tetragonal SrMnPb (P4/nmm) was studied in DFT-LDA (remark: not the ground state; doubtful), where its magnetocrystalline anisotropy energy (positive for an easy axis) equals 0.557 meV/atom and its K_MCA (> 0 for an easy axis) equals 3.407 MJ/m³.
Within DFT (PBEsol), tetragonal Mn2IrNi3Ga2 (P-4m2) (remark: doubtful) is found to have a magnetocrystalline anisotropy energy (positive for an easy axis) of 0.034 meV/atom and a K_MCA (> 0 for an easy axis) of 0.442 MJ/m³.
In the lab, FePt3 (chemically disordered, Fm-3m) shows a magnetic anisotropy constant of 0.006 MJ/m³ (film, uniaxial Ku, disordered by ion irradiation). Within DFT (PBEsol), tetragonal FePt3 (I4/mmm) (remark: doubtful) is found to have a magnetocrystalline anisotropy energy (positive for an easy axis) of -0.139 meV/atom and a K_MCA (> 0 for an easy axis) of -1.551 MJ/m³.
Ta4TiCrFe2 (P4/mmm) (on the lattice of Ta4TiNbFe2) was studied in DFT (PBEsol) (remark: doubtful), where its magnetocrystalline anisotropy energy (positive for an easy axis) equals -0.020 meV/atom and its K_MCA (> 0 for an easy axis) equals -0.206 MJ/m³.
LaFe2Ga (P63/mmc) was studied in DFT-LDA (remark: doubtful), where its magnetocrystalline anisotropy energy (positive for an easy axis) equals 0.019 meV/atom, its K_MCA (> 0 for an easy axis) equals 0.172 MJ/m³ and its orbital magnetic moment of the most magnetic element equals 0.015 μB.
Within DFT (PBEsol), tetragonal CoRhAu (P4/nmm) (remark: doubtful) is found to have a magnetocrystalline anisotropy energy (positive for an easy axis) of -0.022 meV/atom and a K_MCA (> 0 for an easy axis) of -0.257 MJ/m³.
hexagonal IrNi5 (P-62m) (+1.5% biaxial strain parallel to (0001)) was studied in DFT (PBEsol) (remark: doubtful), where its magnetocrystalline anisotropy energy (positive for an easy axis) equals 0.171 meV/atom, its K_MCA (> 0 for an easy axis) equals 2.419 MJ/m³ and its orbital magnetic moment of the most magnetic element equals 0.034 μB.
Within DFT (PBEsol), trigonal MnCo2Pd (P3m1) (remark: doubtful) is found to have a magnetocrystalline anisotropy energy (positive for an easy axis) of -0.195 meV/atom and a K_MCA (> 0 for an easy axis) of -2.540 MJ/m³.
CrIr7 (Fm-3m) (+3% biaxial strain in the (111) plane) was studied in DFT (PBEsol) (remark: doubtful), where its magnetocrystalline anisotropy energy (positive for an easy axis) equals 0.016 meV/atom.
Within DFT (PBEsol), MnTe (F-43m) (-1.5% biaxial strain in the (111) plane) (remark: doubtful) is found to have a magnetocrystalline anisotropy energy (positive for an easy axis) of 0.060 meV/atom.
Mn3CoNi4 (P4/mmm) was studied in DFT (PBEsol) (remark: doubtful), where its magnetocrystalline anisotropy energy (positive for an easy axis) equals -0.002 meV/atom and its K_MCA (> 0 for an easy axis) equals -0.037 MJ/m³.